1. monoclinic Si3GeSn2(010) surface [Cm, No. 8], film thickness: 8.2 Å, termination: H: r2SCAN meta-GGA (remark: doubtful: it includes the strain energy of another functional's geometry) excess energy per unit surface area vs. the bulk and free H2 molecules 0.163 J m⁻²
2. NaLiGa8 [C2/m]: DFT (PBEsol) DOS within ~0.2 eV of E_F 0.208 states/eV per atom
3. monoclinic ordered Ba0.5Sr0.5Hf0.5Zr0.5O3 [P2/m, No. 10]: r2SCAN meta-GGA mean atomic volume 14.3 Å^3/atom
4. orthorhombic lead bromide [Cmce, No. 64], atomically thin sheet, thickness of 3 layers: r2SCAN meta-GGA EA 4.15 eV
5. rock-salt calcium oxide(110) surface, 10.2-Å-thick slab: PBE0@PBE VBM depth below vacuum 5.30 eV
6. rock-salt scandium phosphide [Fm-3m, No. 225], Hf-for-Sc substitution (Hf_{Sc}), on 1 of 16 sublattice sites: r2SCAN meta-GGA substitution energy 0.18 eV
7. NaZnF3 [Pm-3m]: DFT (PBE) (remark: doubtful) directional harmonic mean hole mass ⟨1/m_h*⟩⁻¹ 1.131 mₑ
8. rhombohedral chromium tribromide, atomically thin sheet, 1 monolayer: DFT-LDA EA 4.99 eV
9. trigonal ordered Mg0.5Cd0.5S0.5Se0.5(11-20) surface [P3m1, No. 156], 6.3-Å-thick slab: r2SCAN meta-GGA theoretical E_g (direct) 2.940 eV
10. MnS [R-3m], Se substituting for S, 1 in 14: RPBE (remark: doubtful: it includes the strain energy of another functional's geometry) substitution energy 0.36 eV
11. rhombohedral InGaSe3 [R3m, No. 160], atomically thin sheet, thickness of 2 layers: PBE+D3(BJ) avg. NN distance r_NN 2.511 angstrom, thickness between the outermost atoms 16.12 angstrom, average spacing between neighboring layers 9.587 angstrom
12. orthorhombic Hf2CSi(100) surface [Pmn21, No. 31], 8.0-Å-thick slab: DFT (PBEsol) surface energy σ 2.30 J m⁻²
13. monoclinic HfW2NbO8 [P2/m, No. 10]: DFT (PBE) DOS within ~0.4 eV of E_F 0.445 states/eV per atom
14. Al5GaAs3I3 [Cm]: rVV10 E_f -0.31 eV/atom
15. rhombohedral Li3Ga2(0001) surface [R-3m, No. 166], 13.8-Å-thick slab: MS2 (remark: doubtful: it includes the strain energy of another functional's geometry) surface energy σ 1.98 J m⁻²
16. wurtzite ZnSe [P63mc], Fe substituting for Zn, under +2% of biaxial strain in the (0001) plane, 12.5% Fe: DFT (PBE) total spin moment per cell 4 μB, largest local magnetic moment (spin contribution) 3.304 μB
17. Ti2N2O [Cc]: DFT (PBE) lattice parameter a 8.775 angstrom, lattice constant b 5.164 angstrom, lattice constant c 5.562 angstrom, volumetric mass density 4.363 g/cc, avg. NN distance r_NN 1.886 angstrom, β (conventional cell) 122.4 degrees
18. ZnCd2Hg3S3Te3 [Cm], (010) surface, 19.5 Å film: r2SCAN meta-GGA EA 4.99 eV
19. CuNiSeS [P3m1]: r2SCAN meta-GGA E_f -0.22 eV/atom
20. trigonal Al3PAs2(11-20) surface [P3m1, No. 156], 4.0-Å-thick slab: r2SCAN meta-GGA EA 3.61 eV
21. trigonal HfZrTiN3 [P3m1, No. 156]: DFT (PBEsol) elastic stiffness constant C33 456.4 GPa, elastic stiffness constant C44 204.3 GPa, VRH Poisson's ratio 0.243, longitudinal sound velocity v_l (polycrystalline) 7.421 km s⁻¹, transverse sound velocity v_t of the polycrystalline aggregate 4.326 km s⁻¹, Debye temperature derived from elastic moduli 645.1 K
22. C14 Laves phase YRe2: PET-MAD-S 1.6 (machine-learned potential) E_f -0.25 eV/atom [expt.: formation enthalpy = -32.45 kcal/mol, or -0.4691 eV/atom (298 K)]
23. Te [Cmmm], (100) surface, 6.8 Å film: DFT-LDA (remark: doubtful) electron work function 4.91 eV [expt.: Te (P3121): work function = 4.7 eV (polycrystal, preferred literature value)]
24. cubic LiGaC [F-43m, No. 216]: PET-OMAD-S (machine-learned potential) mean atomic volume 10.0 Å^3/atom
25. monoclinic In4AlGaSb6 [Pm, No. 6]: MACE-MPA-0 (machine-learned potential) longitudinal sound velocity v_l (polycrystalline) 3.639 km s⁻¹, transverse sound velocity v_t of the polycrystalline aggregate 1.922 km s⁻¹, Debye temperature derived from elastic moduli 197.6 K
26. Co3NiCu2 [C2/m], (100) surface, 4.1 Å film: DFT-LDA DOS within ~0.2 eV of E_F 1.301 states/eV per atom, spin polarisation near the Fermi level -73.13 %, largest local magnetic moment (spin contribution) 1.615 μB
27. CaCo2As2, (101) thin film, ~11 Å thick, indexed on the ordered crystal's axes: rVV10 net magnetization 0.06 Bohr magnetons per atom
28. MgCd2ZnS4 [P3m1], neutral Mg vacancy, 32-atom cell: AM05 (remark: doubtful: the moment doesn't fit the electron count, so bands are partly filled on this k-mesh) total spin moment per cell 1.559 μB, largest local magnetic moment (spin contribution) 0.351 μB
29. monoclinic ordered Sn0.5Si0.5O2 [C2, No. 5]: r2SCAN meta-GGA conduction-band effective mass 0.62 mₑ
30. P-gold(I) bromide, atomically thin sheet, thickness of 2 layers: rev-vdW-DF2 conduction-band effective mass 0.74 mₑ
31. SrHfNi2Sb2 [R3m], neutral Ni-on-Hf antisite, 24-atom cell, from the pure elements: DFT (PBEsol) defect formation energy 2.82 eV
32. TiW3Te6S2, atomically thin sheet: revPBE (remark: doubtful) electron work function 4.52 eV